Q: What does r2SCAN+rVV10 give for the reaction W(CO)5* → W(CO)4* + CO* (further dissociation; following W(CO)6 → W(CO)5* + CO*; the grafted W is bonded to four Cu of the surface) on clean (111) surface of Cu (lateral cell area of 0.88 nm²) (remark: not checked against measurements)?
A: The activation energy is 0.70 eV and the reverse activation barrier E_a(rev) is 0.21 eV.

Q: What does rev-vdW-DF2//r2SCAN+rVV10 give for the etch step *AsH2 + *AsH → *As + AsH3(g) (AsH3 forming from AsH2 and a neighbouring AsH; once the site has reacted with 3 HCl) on bare In0.5Ga0.5As(110) slab (1.46 nm² slab model) (remark: not checked against measurements; a higher saddle may lie on the way; the alloy is an ordered stand-in; the initial surface may have a lower form; the saddle covers only a later part of the step)?
A: The activation energy is 1.10 eV.

Q: What does rev-vdW-DF2//r2SCAN+rVV10 give for the etch step *GaF + *NH + HF(g) + H2O(g) → *GaF-F + *NH-H + H2O(g) (HF splitting its H-F bond over GaF and NH, with H2O as the proton's relay) on GaN(10-10) surface passivated with one fluorine atom on every top-layer gallium and one hydrogen atom on every top-layer nitrogen (0.99 nm² slab model) (remark: not checked against measurements; a higher saddle may lie on the way; the saddle covers only a later part of the step)?
A: The E_act (adsorbed reactants → TS) is 1.75 eV, the transition state energy E_TS referenced to the free reactants is 0.51 eV and the effective activation energy E_a,eff (largest rise from any state to any subsequent state, desorption included) is 2.12 eV.

Task: estimate the HSE06-D3(BJ)//r2SCAN+rVV10 with a ωB97M-V cluster correction result for the reaction O-H* + BCl3 + NMe3 → O-BCl2* + NMe3·HCl (first ligand exchange) on α-cristobalite SiO2(101) surface with 4.9 single silanol groups/nm² (lateral cell size 1.63 nm²) (remark: r2SCAN+rVV10 missed its lab check on barriers; a higher saddle may lie on the way; other bonds change too).
Answer: E_act (adsorbed reactants → TS) 0.91 eV, transition state energy E_TS referenced to the non-interacting reactants -1.32 eV, barrier for the reverse step from an intermediate 1.63 eV and overall ΔE‡ including the desorption step (greatest rise from any state to any that follows it) 1.63 eV

Task: estimate the HSE06-D3(BJ)//r2SCAN+rVV10 result for the reaction SiH2I2(g) → SiH2I* + I* (dissociative adsorption; SiH2I goes to the Si rest atom and I to the Si adatom) at an adatom and the nearest rest atom (bare Si and bare Si) on clean Si(111) 2×2 surface with Si adatoms (lateral cell area of 1.54 nm²) (remark: r2SCAN+rVV10 missed its lab check on barriers).
Answer: barrier height referenced to the adsorbed state 0.32 eV, relative energy of the transition state (zero = separated reactants) -0.60 eV, reverse activation barrier E_a(rev) 2.25 eV and overall kinetic barrier (largest cumulative energy climb between any state and a later one) 0.32 eV

Q: What does HSE06-D3(BJ)//r2SCAN+rVV10 with a ωB97M-V cluster correction give for the reaction N-H* + Si2H6 → N-SiH2(SiH3)* + H2 (first ligand exchange) on β-Si3N4(0001) terminated with 6.0 NH2 and 6.0 NH groups per nm² (lateral cell size 1.50 nm²) (remark: r2SCAN+rVV10 missed its lab check on barriers)?
A: The E_act (adsorbed reactants → TS) is 1.57 eV, the transition state energy E_TS referenced to the non-interacting reactants is 1.14 eV, the ΔE‡_rev (adsorbed products → TS) is 1.94 eV and the overall ΔE‡ including the desorption step (greatest rise from any state to any that follows it) is 1.57 eV.

Q: What does HSE06-D3(BJ)//r2SCAN+rVV10 with a ωB97M-V cluster correction give for the etch step (*Ge)(*GeH)GeBr2 → the surface without it + GeBr2(g) (GeBr2 leaving; once the site has reacted with 1 HBr) on H-terminated Ge(110) (one H per surface Ge atom) (1.36 nm² slab model) (remark: r2SCAN+rVV10 missed its lab check on barriers)?
A: The activation energy is 1.20 eV, the ΔE‡_rev (adsorbed products → TS) is 1.10 eV and the effective activation energy E_a,eff (largest rise from any state to any subsequent state, desorption included) is 1.20 eV.

Q: What does rev-vdW-DF2//r2SCAN+rVV10 give for the etch step HF(g) → F (on 1 Zr) + H (on 1 O), with the surface's Zr-F and Zr-F formed, and O-Zr and Zr-F parted (HF splitting its H-F bond, starting over Zr and O) on fluorinated (-111) surface of monoclinic ZrO2 (18.0 F per nm²) (1.33 nm² slab model) (remark: not checked against measurements; a higher saddle may lie on the way; the saddle covers only a later part of the step; the surface is metastable, as it has a lower form)?
A: The E_act (adsorbed reactants → TS) is 0.99 eV and the transition state energy E_TS referenced to the free reactants is 0.37 eV.

Task: estimate the RPBE//r2SCAN+rVV10 result for the ligand transfer F* + BI3 → I* + BFI2, which hands I to a top Al atom (originally bonded to 3 O and 3 F) on surface-fluorinated α-Al2O3(0001), 15.3 F nm⁻² (A = 1.37 nm² per surface cell) (remark: r2SCAN+rVV10 missed its lab check on barriers; a surface atom is also pulled from its site).
Answer: E(TS) − E(adsorbed state) 2.99 eV, apparent activation barrier relative to the separated reactants 3.21 eV, barrier for the reverse step, starting from the adsorbed products 1.52 eV and E_a,overall (largest rise from any state to a later one, incl. desorption) 3.21 eV

Task: estimate the RPBE//r2SCAN+rVV10 result for the ligand transfer O* + Hhfac → O-H* + hfac*, which hands hfac to a top Ti atom (originally bonded to 5 O) on bare rutile TiO2(110) (1.15 nm² cell) (remark: not checked against measurements; sensitive to the slab's thickness).
Answer: E(TS) − E(adsorbed state) -0.13 eV, apparent activation barrier relative to the separated reactants 0.42 eV, barrier height for the reverse reaction 0.15 eV and overall barrier height, max(E_j − E_i) for state j after state i 0.55 eV

Task: estimate the rev-vdW-DF2//r2SCAN+rVV10 result for the reaction BCl3(g) + H* → BCl2* + HCl(g) (exchange with a surface group; the two bonds swap partners) at a surface Sn atom next to Ge on Ge(001) surface with a 2×1 surface unit cell and H termination (lateral cell area of 2.56 nm²) (remark: not checked against measurements).
Answer: barrier height referenced to the adsorbed state 1.35 eV, relative energy of the transition state (zero = separated reactants) 0.96 eV, ΔE‡_rev (adsorbed products) 0.60 eV and E_a,overall incl. desorption (largest energy increase from any state to a later one) 1.35 eV

Task: estimate the rev-vdW-DF2//r2SCAN+rVV10 result for the reaction O-Zr(NMe2)3* + H2O → O-Zr(NMe2)2(OH)* + HNMe2 (co-reactant's ligand exchange; following O-H* + Zr(NMe2)4 → O-Zr(NMe2)3* + HNMe2; the grafted Zr is bonded to two O of the surface) on hydroxylated monoclinic-phase HfO2 (-111), OH site density 2.3 per nm² terminal plus 2.3 per nm² bridging (lateral cell area of 1.31 nm²) (remark: r2SCAN+rVV10 missed its lab check on barriers; the barrier may be largely the molecule's release from another site).
Answer: barrier height referenced to the adsorbed state 1.30 eV, relative energy of the transition state (zero = separated reactants) 0.12 eV and ΔE‡_rev (adsorbed products) 1.16 eV